a-Al₂O₃ (7.2 OH/nm²), surface O atom (bonded to H, and to O of the adsorbate; accepting an H bond from O; 0.2 Å above the adsorbate-free surface's top heavy atom) beside reacted atomic O (turned into HO2 (with OH from the slab, on Al)), adsorption density 0.90 nm⁻²; r2SCAN on r2SCAN+rVV10 geometries (remark: one small patch, and a learned potential made the glass; the surface is metastable, as it has a lower form; other products may be lower); ground-state QTAIM charge of O: -0.69 e
aqueous Ge-Si scission with F⁻ as the etching species (Ge(SiH₃)(OH)₂-SiH₃ cluster for SiGe), 1 further explicit water, etchant at 1 mol/L, associative path; DLPNO-CCSD(T)/CBS//B3LYP-D4 plus ωB97M-V/SMD solvation (remark: this method missed its lab check; with so few waters the separated reactants lie too high, so the etchant seems too reactive; ωB97M-V's barriers for Ge and SiGe are far above those from measured etch rates); overall free-energy barrier ΔG‡ (25 °C, largest climb from the reactants or any earlier minimum): 94.6 kJ mol⁻¹; base-10 logarithm of the per-bond Eyring rate in s⁻¹ at 25 °C and an etchant concentration of 1 mol L⁻¹: -3.8
InGaZnO₄ (indium gallium zinc oxide) in P2/m, nitrogen substitutional on oxygen paired with a silicon substitutional on gallium, q = +2 defect on the O lattice site having 2 Ga at d = 1.90 Å and 2 Zn at d = 1.99–2.34 Å, Ga/Zn row-ordered model; DFT (r2SCAN) (remark: such values missed their lab check, which had only other elements); initial-state ΔBE(Ga 2p) vs. defect-free crystal (single atom at r = 2.6 Å from defect center): 0.59 eV; initial-state ΔBE(Zn 2p) vs. defect-free crystal (single atom at r = 2.7 Å from defect center): 0.70 eV; initial-state ΔBE(Zn 2p) vs. defect-free crystal (single atom at r = 2.8 Å from defect center): 1.10 eV; initial-state ΔBE(Ga 2p) vs. defect-free crystal (single atom at r = 3.5 Å from defect center): 0.98 eV; initial-state ΔBE(In 3d) vs. defect-free crystal (single atom at r = 3.5 Å from defect center): 0.56 eV; initial-state ΔBE(Zn 2p) vs. defect-free crystal (single atom at r = 3.5 Å from defect center): 0.96 eV
clean (110) surface of molybdenum, adsorbed product of the step SiH4 → SiH3* + H*, adsorption density 0.89 nm⁻²; r2SCAN on r2SCAN+rVV10 geometries (remark: the product may have lower forms); WF after adsorption: 4.50 eV
CH3CHCHC adsorbed on Ni/Si-terminated NiSi(111); rev-vdW-DF2 (remark: this method missed its lab check); E_f (vs. CH₄(g), H₂(g)): 3.59 eV
gas-phase reaction Hf(OMe)4(CO) → Hf(OMe)4 + CO; ωB97M(2)//PBE0-D3(BJ) (remark: not checked against measurements); BDE at 298 K: 6.5 kJ mol⁻¹
SiF₄ on the rutile SnO₂ (110) surface, bare, molecular adsorption, coverage 0.78 nm⁻²; RPBE-D3//r2SCAN+rVV10 (remark: not checked against measurements; depends on the slab's thickness; at best metastable, as a reacted form is lower in r2SCAN+rVV10); adsorption energy, defined as E(adsorbate/surface) − E(surface) − E(free adsorbate): -0.32 eV
the reaction SiI3CH3* → SiI2CH3* + I* on Si-terminated tetragonal WSi2(112); harmonic transition-state theory on r2SCAN+rVV10//rev-vdW-DF2 (remark: the same calculation in rev-vdW-DF2 missed its lab check on barriers); 200 °C forward rate constant, log10(k/s⁻¹): 8.8; 300 °C forward rate constant, log10(k/s⁻¹): 9.6; 400 °C forward rate constant, log10(k/s⁻¹): 10.1; log10 k_b (s⁻¹ per site, unit coverages) at 300 °C: -5.5; base-10 logarithm of the reactive sticking coefficient at 300 °C: -1.2
slab model of the tetragonal Hf₀.₅Zr₀.₅O₂ (110) surface (P42/nmc, free-standing, 6 cation layers), Miller indices referred to a 3.6 × 3.6 × 5.2 Å cell, alternating Hf and Zr planes, under -3% biaxial strain, clean surfaces; r2SCAN+rVV10 (remark: not checked against measurements; it may have no barrier to the lower form; only metastable); cation interlayer distance d_1,2, counted from the surface and averaged over the two sides of the slab: 2.643 angstrom; cation interlayer distance d_2,3, counted from the surface and averaged over the two sides of the slab: 2.590 angstrom; cation interlayer distance d_3,4, counted from the surface and averaged over the two sides of the slab: 2.576 angstrom
amorphous gallium-zinc oxide (1:1 Ga:Zn), O atom (bonded to 1 Ga and 3 Zn; 3.18 Å from the defect) at interstitial H (charge -1; as H on metal; nearest metals Zn at 1.6 Å, Ga at 2.2 Å, Ga at 2.4 Å, Ga at 2.9 Å and Ga at 3.0 Å); DFT (r2SCAN) (remark: not checked against measurements; a learned potential made the glass; usually not the lowest form at this charge; without the cell's charged background, about 0.2 eV higher per unit of positive charge; with the core hole its sign may differ); O 1s binding energy shift in the initial-state approximation, relative to the O mean in the pristine film: 0.47 eV; initial-state contribution to the O 1s binding energy shift, referenced to the same atom with no defect present: 0.11 eV
amorphous indium gallium zinc oxide with an atomic ratio of In:Ga:Zn = 4:1:1, In atom (bonded to 6 O; 2.56 Å from the defect) at interstitial H (charge -1; as a hydroxyl; nearest metals In at 2.3 Å, Zn at 2.4 Å, In at 2.6 Å, In at 2.7 Å and In at 3.4 Å); DFT (r2SCAN) (remark: not checked against measurements; a learned potential made the glass; it may ionize in a larger cell; metals trap two of the electrons, and in HSE06 such forms are almost never as stable as charge +1; includes a lasting rearrangement of the glass; without the cell's charged background, about 0.2 eV higher per unit of positive charge; with the core hole its sign may differ); In 1s binding energy shift in the initial-state approximation, relative to the In mean in the pristine film: -0.02 eV; initial-state contribution to the In 1s binding energy shift, referenced to the same atom with no defect present: -0.16 eV
SiO₂(101) surface (α-cristobalite) bearing 4.9 OH/nm² as single silanols, reaction O-MoCl4* + Si2H6 → O-MoHCl3* + SiH2(SiH3)Cl (ligand swap with a co-reactant; following O-H* + MoCl5 → O-MoCl4* + HCl; the grafted Mo is bonded to one O of the surface), in-plane supercell area 1.63 nm²; transition-state theory on r2SCAN+rVV10 (remark: not checked against measurements); log rate (base 10, s⁻¹ per free site) with the gas at 1 Torr as the initial state, at 100 °C: -4.1; log rate (base 10, s⁻¹ per free site) with the gas at 1 Torr as the initial state, at 200 °C: -2.9; log rate (base 10, s⁻¹ per free site) with the gas at 1 Torr as the initial state, at 300 °C: -2.2; log rate (base 10, s⁻¹ per free site) with the gas at 1 Torr as the initial state, at 400 °C: -1.6; log10 of the rate constant in s⁻¹ from the adsorbed state at 100 °C: 2.5; log10 of the rate constant in s⁻¹ from the adsorbed state at 200 °C: 4.3
gas-phase dissociative electron attachment e⁻ + TeH(SiMe3) → TeH + SiMe3⁻; CCSD(T)//ωB97X-D3(BJ) (remark: not checked against measurements); E_th (thermochemical, 0 K): 1.97 eV
gaseous CFClI, name: chlorofluoroiodomethyl radical; ωB97X-D3(BJ); interatomic distance d(C-F): 1.329 angstrom; interatomic distance d(C-Cl): 1.706 angstrom; interatomic distance d(C-I): 2.072 angstrom; angle Cl-C-F: 113 degrees; angle Cl-C-I: 118 degrees; angle F-C-I: 115 degrees
bond-breaking step that turns adsorbed Hf(NH₂)Cl₃ into adsorbed Hf(NH)Cl₃ plus hydrogen adatom on Hf/N-terminated HfN(100); optB88-vdW//rev-vdW-DF2 (remark: the same calculation in rev-vdW-DF2 missed its lab check; the program warned about an electronic state); reaction barrier measured from the adsorbed reactant: 1.37 eV
hydroxylated tetragonal SrTiO3(001), SrO-ended, with 3.3 OH that bridge two Sr and 3.3 lattice OH per nm², etch step *Sr + *OH + HCl(g) → *Sr-Cl + H2O(g) (HCl turning OH into H2O, with its Cl going to Sr), 1.21 nm² slab cell; HSE06-D3(BJ)//r2SCAN+rVV10 (remark: not checked against measurements; a better way to the gas may need less; no saddle was found; the surface is metastable, as it has a lower form); overall barrier height with desorption, max(E_j − E_i) for state j after state i: 1.21 eV
monoclinic zirconium(IV) oxide, zinc substitutional on zirconium, charge state -2, free-carrier scattering neglected, defect concentration 1 × 10²⁰ cm⁻³, directionally averaged; r2SCAN + T-matrix and Boltzmann transport (remark: this method missed its lab check on dopants that give free carriers; the defect's scattering is probably a little low; the host's anharmonic force constants fit less well than usual); reduction in lattice thermal conductivity at 300 K: 21 %; increase in thermal resistivity at 300 K: 24 m K/kW
2H-MoSe2 in P63/mmc, N on Se's site; r2SCAN+rVV10 with HSE06 band edges (remark: this method missed its lab check); trap level E_t − E_v (-/0): 0.27 eV; trap depth E_c − E_t (-/0): 1.12 eV
TiN(111) capped by 1 ML O in the next-layer N positions, with one in three O bearing H, reaction O-H* + MoOCl4 → O-MoOCl3* + HCl, supercell area 0.93 nm², p_gas = 10 Pa; transition-state theory on optB88-vdW//r2SCAN+rVV10 (remark: r2SCAN+rVV10 missed its lab check on sticking probabilities; a lower path may exist; includes a rearrangement of the surface; with estimated vibrations); k_B T² d ln k/dT for the reaction from the adsorbed state at 250 °C: 0.62 eV; log10 of the rate constant from the adsorbed state in s⁻¹ at 250 °C: 7.9
gaseous MoO2Cl2(PH3); PBE0-D3(BJ); electric dipole moment: 4.98 D; E_HOMO: -8.52 eV; computed ε_LUMO − ε_HOMO: 5.12 eV; ZPVE: 96.5 kJ mol⁻¹; S⦵(298 K): 405 J/(mol K); harmonic wavenumber of the strongest infrared band: 999 cm^-1
elementary step SiH₂Br* + * → SiH₂* + Br* on TaSi₂(10-12) with Si termination; optB88-vdW//rev-vdW-DF2 (remark: the same calculation in rev-vdW-DF2 missed its lab check); reaction barrier measured from the adsorbed reactant: 0.10 eV
an isolated pair of neutral K and Hf atoms, lowest electronic state found, relative to the separate atoms; scalar-relativistic PBE0 (remark: not checked against measurements); interaction energy ΔE_int at 0.3 Å: 7891.7 eV; interaction energy ΔE_int at 0.35 Å: 5260.4 eV; interaction energy ΔE_int at 0.4 Å: 3623.6 eV; interaction energy ΔE_int at 0.45 Å: 2536.0 eV; interaction energy ΔE_int at 0.5 Å: 1810.6 eV; interaction energy ΔE_int at 0.6 Å: 991.8 eV
non-crystalline silicon oxycarbide containing 9 atom % C but no H (simulation cell Si₄₂C₁₀O₆₄), reaction Si-C + NH3 → Si-NH2 + H-C of one molecule with one Si-C bond, at a 1.89 Å scissile bond chosen as representative, where the attacked silicon has 3 O and 1 C ligands and the leaving carbon binds 4 Si, its other bonds at 107°, 114° and 117° to this one; rev-vdW-DF2 on r2SCAN+rVV10 geometries (remark: barely checked against measurements; the glass is a bond-switching model; probably about 0.2 eV too low, to judge by coupled cluster on molecules); relative TS energy ΔE_TS (w.r.t. the gas-phase reactant and guest-free glass): 2.89 eV
the gas-phase reaction TaCl3 → TaCl2 + Cl; ωB97M-V//PBE0-D3(BJ) (remark: spin-contaminated; a ground state's spin is unsure); BDE at 298 K: 473.0 kJ mol⁻¹; Δ_rG (298 K, 1 bar): 435 kJ mol⁻¹; Δ_rG (500 K, 1 bar): 408 kJ mol⁻¹; Δ_rG (700 K, 1 bar): 382 kJ mol⁻¹